Computed values

Formula & System & Functional & Remark & Result \\
\hline
the reaction CNH2* → CNH* + H* on Si-terminated C54-TiSi2(111) & - & harmonic transition-state theory on rev-vdW-DF2 & this method missed its lab check on barriers & log10 of the forward rate constant in s⁻¹ (200 °C) 3.8; log10 of the forward rate constant in s⁻¹ (300 °C) 5.4; log10 of the forward rate constant in s⁻¹ (400 °C) 6.5 \\
amorphous In-Ga oxide (In:Ga = 3:1) & O atom (bonded to 2 In and 1 Ga; 2.90 Å from the defect) at interstitial H (charge +1; as a hydroxyl; nearest metals Ga at 2.5 Å, In at 2.7 Å, Ga at 2.9 Å, Ga at 3.2 Å and In at 3.2 Å) & LAK on r2SCAN geometries & such values missed their lab check; a learned potential made the glass & quadrupole coupling C_Q of ¹⁷O 4.59 MHz \\
O3 on non-crystalline SiO2 with 4.1 F per nm² & 0.69 intact molecules per nm² & ωB97M-V//r2SCAN+rVV10 & not checked against measurements; one small patch, and a learned potential made the glass; the surface is metastable, as it has a lower form & adsorption energy (negative if bound) -0.34 eV \\
gallium zinc oxide (amorphous, 1 Ga per 2 Zn) & O atom (neighbours Ga at 1.86 Å (which has 4 O), Ga at 1.88 Å (4 O), Zn at 2.02 Å (4 O); 3.78 Å from the defect) at an O vacancy (charge 0; the missing O was bonded to 1 Ga and 2 Zn; nearest metals Zn at 1.4 Å, Ga at 1.5 Å, Zn at 2.2 Å, Ga at 3.2 Å and Ga at 3.5 Å) & LAK on r2SCAN geometries & such values missed their lab check; a learned potential made the glass; the sign means little, as η is near 1 & quadrupole coupling C_Q of ¹⁷O -4.16 MHz; field-gradient asymmetry η 0.95 \\